First-principles data

We ran PBEsol on BaSr2La3N3O3 in Cm, monoclinic (remark: doubtful: it relaxed to a cell whose proportions differ from the given one's by over 8%) and found that its mean electron mass is 0.80 m_e.